Calculated properties

- orthorhombic Sr4CaPd2 (Ima2, no. 46): r2SCAN meta-GGA ⟨V_Bader⟩(Sr) 30.9 Å³, ⟨V_Bader⟩(Ca) 42.5 Å³, ⟨V_Bader⟩(Pd) 51.3 Å³
- monoclinic Tl2ThAs2O6 (C2/m, no. 12): r2SCAN+rVV10 ⟨V_Bader⟩(Tl) 28.9 Å³, ⟨V_Bader⟩(Th) 18.0 Å³, ⟨V_Bader⟩(As) 18.2 Å³, ⟨V_Bader⟩(O) 15.8 Å³
- orthorhombic Sc4SnCBi (Cmcm, no. 63): r2SCAN meta-GGA ⟨V_Bader⟩(Sc) 12.1 Å³, ⟨V_Bader⟩(Sn) 42.6 Å³, ⟨V_Bader⟩(C) 16.9 Å³, ⟨V_Bader⟩(Bi) 42.5 Å³
- monoclinic MnNbSe4 (P2/m, no. 10): r2SCAN+rVV10 ⟨V_Bader⟩(Mn) 10.6 Å³, ⟨V_Bader⟩(Nb) 13.2 Å³, ⟨V_Bader⟩(Se) 27.6 Å³
- SrMgB2O5 (P21/c): r2SCAN meta-GGA ⟨V_Bader⟩(Sr) 16.4 Å³, ⟨V_Bader⟩(Mg) 4.8 Å³, ⟨V_Bader⟩(B) 1.6 Å³, ⟨V_Bader⟩(O) 15.4 Å³
- rhombohedral HfNb2Be9 (R-3m, no. 166): r2SCAN meta-GGA ⟨V_Bader⟩(Hf) 14.7 Å³, ⟨V_Bader⟩(Nb) 16.3 Å³, ⟨V_Bader⟩(Be) 9.2 Å³
- orthorhombic YMgCu (Pnma, no. 62): r2SCAN meta-GGA ⟨V_Bader⟩(Y) 17.9 Å³, ⟨V_Bader⟩(Mg) 11.2 Å³, ⟨V_Bader⟩(Cu) 34.2 Å³
- orthorhombic SrNi (Cmcm, no. 63): r2SCAN meta-GGA ⟨V_Bader⟩(Sr) 22.8 Å³, ⟨V_Bader⟩(Ni) 28.8 Å³
- Mg3Au2Ga (Immm): r2SCAN meta-GGA ⟨V_Bader⟩(Mg) 6.5 Å³, ⟨V_Bader⟩(Au) 36.2 Å³, ⟨V_Bader⟩(Ga) 22.0 Å³
- orthorhombic ZrMoSi (Pmmn, no. 59): r2SCAN meta-GGA ⟨V_Bader⟩(Zr) 15.2 Å³, ⟨V_Bader⟩(Mo) 16.1 Å³, ⟨V_Bader⟩(Si) 19.9 Å³
- Hg2NiTeO6 (R-3): r2SCAN+U ⟨V_Bader⟩(Hg) 16.8 Å³, ⟨V_Bader⟩(Ni) 8.8 Å³, ⟨V_Bader⟩(Te) 8.4 Å³, ⟨V_Bader⟩(O) 11.3 Å³
- tetragonal CrZrTaO6 (P4_2nm, no. 102): r2SCAN+U ⟨V_Bader⟩(Cr) 7.9 Å³, ⟨V_Bader⟩(Zr) 10.0 Å³, ⟨V_Bader⟩(Ta) 9.0 Å³, ⟨V_Bader⟩(O) 12.8 Å³
- rhombohedral SrCo(PO4)2 (R-3, no. 148): r2SCAN+U ⟨V_Bader⟩(Sr) 17.5 Å³, ⟨V_Bader⟩(Co) 6.5 Å³, ⟨V_Bader⟩(P) 2.8 Å³, ⟨V_Bader⟩(O) 13.2 Å³
- rhombohedral ThOsH6 (R-3m, no. 166): r2SCAN meta-GGA ⟨V_Bader⟩(Th) 19.6 Å³, ⟨V_Bader⟩(Os) 17.6 Å³, ⟨V_Bader⟩(H) 5.4 Å³
- tetragonal Hf4CoPt (I422, no. 97): r2SCAN meta-GGA ⟨V_Bader⟩(Hf) 17.6 Å³, ⟨V_Bader⟩(Co) 18.6 Å³, ⟨V_Bader⟩(Pt) 24.9 Å³
- cubic Sr2Ca6Ni (Fm-3m, no. 225): r2SCAN meta-GGA ⟨V_Bader⟩(Sr) 36.1 Å³, ⟨V_Bader⟩(Ca) 38.5 Å³, ⟨V_Bader⟩(Ni) 67.0 Å³
- La4YN4 (C2/m): r2SCAN meta-GGA ⟨V_Bader⟩(La) 23.9 Å³, ⟨V_Bader⟩(Y) 13.9 Å³, ⟨V_Bader⟩(N) 16.3 Å³
- triclinic SrCaCo(PO4)2 (P-1, no. 2): r2SCAN+U ⟨V_Bader⟩(Sr) 17.4 Å³, ⟨V_Bader⟩(Ca) 11.6 Å³, ⟨V_Bader⟩(Co) 9.9 Å³, ⟨V_Bader⟩(P) 2.8 Å³, ⟨V_Bader⟩(O) 14.9 Å³
- triclinic Na4PuO4(OH)3·2H2O (P-1, no. 2): r2SCAN+U ⟨V_Bader⟩(Na) 8.5 Å³, ⟨V_Bader⟩(Pu) 13.4 Å³, ⟨V_Bader⟩(O) 18.2 Å³, ⟨V_Bader⟩(H) 2.0 Å³
- tetragonal WRu3Ga2 (P4/mmm, no. 123): r2SCAN meta-GGA ⟨V_Bader⟩(W) 13.5 Å³, ⟨V_Bader⟩(Ru) 16.0 Å³, ⟨V_Bader⟩(Ga) 11.0 Å³
- triclinic TlZnI3 (P1, no. 1): r2SCAN+rVV10 ⟨V_Bader⟩(Tl) 34.9 Å³, ⟨V_Bader⟩(Zn) 15.2 Å³, ⟨V_Bader⟩(I) 47.4 Å³
- monoclinic CoNi4Ru (C2/m, no. 12): r2SCAN meta-GGA ⟨V_Bader⟩(Co) 10.4 Å³, ⟨V_Bader⟩(Ni) 10.7 Å³, ⟨V_Bader⟩(Ru) 14.2 Å³
- orthorhombic Ba3Ag3In (Cmcm, no. 63): r2SCAN meta-GGA ⟨V_Bader⟩(Ba) 32.1 Å³, ⟨V_Bader⟩(Ag) 32.4 Å³, ⟨V_Bader⟩(In) 37.6 Å³
- monoclinic RbAsSe2 (C2/c, no. 15): r2SCAN+rVV10 ⟨V_Bader⟩(Rb) 29.8 Å³, ⟨V_Bader⟩(As) 24.7 Å³, ⟨V_Bader⟩(Se) 38.1 Å³